| compound | space group | case | measured | theory | result |
|---|---|---|---|---|---|
| K<sub>2</sub>PtS<sub>2</sub> | Cmc2<sub>1</sub> | under 2 GPa pressure | - | DFT-PBEsol | wavenumber of the lowest-lying optical phonon at the Brillouin zone centre (negative if imaginary) 23.30 cm^-1; mean electronic dielectric constant ε<sub>∞</sub> 5.516; zero-frequency electronic refractive index (directional average) 2.349 |
| BaIn<sub>2</sub>TeSe<sub>3</sub> | C2 | - | - | DFT-PBEsol | polycrystalline longitudinal sound velocity 2.944 km s⁻¹; speed of sound (shear waves, polycrystal) 1.677 km s⁻¹; Debye temperature from elastic constants 175.1 K |
| Pd<sub>3</sub>Si<sub>2</sub> | R-3m | (0001) plane strained biaxially by -2.4% | - | BLYP | DOS near E<sub>F</sub> (about ±0.2 eV) 0.424 states/eV per atom |
| HfZrNi4B4 | Cmmm | - | - | MACE-MPA-0 (machine-learned potential) | compression modulus 208 GPa |
| Au<sub>3</sub>Cu | Pmm2 | - | Au3Cu (phase not stated): formation enthalpy = -16.1 kJ/mol (298 K) | MS-PBEl | formation enthalpy -0.01 eV per atom |
| LaTi<sub>2</sub>InC | P4/mmm | - | - | DFT (LDA) | DOS near E<sub>F</sub> (about ±0.2 eV) 0.990 states/eV per atom; spin polarisation near the Fermi level 10.30 %; largest local spin magnetic moment μ<sub>spin</sub> 0.232 μ_B |
| Ga<sub>2</sub>AlAsSb<sub>2</sub> | Imm2 | - | - | WC | average volume per atom 27.0 A^3/atom |
| Cs<sub>2</sub>SiH<sub>6</sub> | Fm-3m | - | - | AFQMC | energy of cohesion 2.543 eV per atom |